Calculated properties

According to DD-r2SCAN, a tungsten substitutional on hafnium adjacent to a missing hafnium atom in baddeleyite-type hafnium(IV) oxide (most stable configuration of each charge state) (remark: the supercell may bias an open shell's anisotropy; not checked against measurements) has a linear strain dependence of the formation energy under in-plane biaxial tension on (001), defect charge -3, Fermi level pinned at the valence band edge of -142 meV/% and a first derivative of the defect formation energy with respect to tensile strain, [100] uniaxial stress, q = -3, Fermi level pinned at the top of the valence band of -150 meV/%.

According to DD-r2SCAN, a gold substitutional on aluminum in sapphire (aluminum(III) oxide) (most stable configuration of each charge state) (remark: the supercell may bias an open shell's anisotropy; not checked against measurements) has a linear strain dependence of the formation energy under in-plane biaxial tension on (001), defect charge -1, Fermi level pinned at the valence band edge of -492 meV/%, a dE_f/dε for uniaxial stress ∥ [100] (ε > 0 in tension, q = -1, EF = E_VBM, min. over orientations) of -207 meV/% and a maximum strain derivative of the defect formation energy over orientations, uniaxial tension along [100], charge state -1, Fermi level at the VBM of -142 meV/%.

According to HSE06 hybrid DFT, a zinc substitutional on gallium in monoclinic gallium sesquioxide (most stable configuration of each charge state) (remark: the supercell may bias an open shell's anisotropy; not checked against measurements) has a biaxial strain coefficient of the formation energy, (001) plane, tensile strain positive, charge state q = 0 of -55 meV/% and a slope of defect formation energy vs. axial tensile strain, uniaxial stress in the [100] direction, q = 0 of -5 meV/%.

At the HSE06 hybrid DFT level, an aluminum substitutional on zinc adjacent to a nitrogen substitutional on oxygen in InGaZnO4 (indium gallium zinc oxide) in #10 (ordered cation arrangement, most stable geometry at each charge q) (remark: the supercell may bias an open shell's anisotropy; not checked against measurements) shows a linear strain dependence of the formation energy under in-plane biaxial tension on (001), defect charge +1, Fermi level pinned at the valence band edge of 110 meV/% and a first derivative of the defect formation energy with respect to tensile strain, [100] uniaxial stress, q = +1, Fermi level pinned at the top of the valence band of 31 meV/%.